DFT results

Q: What does LAK on r2SCAN geometries give for a Ga atom (neighbours O at 1.84, 1.85, 1.99 and 2.10 Å; nearest metal In at 2.98 Å; 2.04 Å from the defect) with the most spin in its sphere at an O vacancy (charge +1; the missing O was bonded to 2 In and 1 Ga; nearest metals Ga at 2.0 Å, In at 2.3 Å, In at 2.6 Å, Zn at 2.8 Å and In at 3.1 Å) in InGaZnO4 (amorphous, quench rate = 270 K/ps) (remark: not checked against measurements; a learned potential made the glass; the isotropic part lacks core polarization; this form is never the stable one in HSE06)?
A: The isotropic ⁶⁹Ga hyperfine coupling is 914 MHz, the principal ⁶⁹Ga hyperfine value (smallest in size) is 882 MHz, the principal ⁶⁹Ga hyperfine value (middle in size) is 885 MHz and the principal ⁶⁹Ga hyperfine value (largest in size) is 977 MHz.

Q: What does LAK on r2SCAN geometries give for a Ga atom (neighbours O at 1.90, 1.92, 1.93, 2.05 and 2.12 Å; nearest metal Ga at 2.90 Å; 3.71 Å from the defect) at an O vacancy (charge +1; the missing O was bonded to 3 Ga; nearest metals Ga at 1.7 Å, Ga at 2.0 Å, Ga at 2.3 Å, Ga at 3.3 Å and Ga at 3.3 Å) in amorphous Ga2O3 (remark: not checked against measurements; a learned potential made the glass; the isotropic part lacks core polarization; this form is never the stable one in HSE06)?
A: The isotropic ⁶⁹Ga hyperfine coupling is 77.0 MHz, the principal ⁶⁹Ga hyperfine value (smallest in size) is 75.0 MHz, the principal ⁶⁹Ga hyperfine value (middle in size) is 75.5 MHz and the principal ⁶⁹Ga hyperfine value (largest in size) is 80.5 MHz.

Task: estimate the HSE06 on r2SCAN geometries result for a Ga atom (neighbours O at 1.84, 1.86, 1.86 and 1.86 Å; nearest metal Ga at 2.75 Å; 4.21 Å from the defect) at an O vacancy holding one H (charge 0; as H on metal; the missing O was bonded to 3 Ga; nearest metals Ga at 1.6 Å, Ga at 1.7 Å, Ga at 1.9 Å, Zn at 3.2 Å and Ga at 3.3 Å) in amorphous Ga-Zn oxide (Ga:Zn = 5:1) (remark: not checked against measurements; a learned potential made the glass; this method's Ga and In couplings were 30 to 70% too small in two measured radicals; the isotropic part lacks core polarization; this form is never the stable one in HSE06).
Answer: isotropic ⁶⁹Ga hyperfine coupling 62.6 MHz, principal ⁶⁹Ga hyperfine value (smallest in size) 60.4 MHz, principal ⁶⁹Ga hyperfine value (middle in size) 60.5 MHz and principal ⁶⁹Ga hyperfine value (largest in size) 67.0 MHz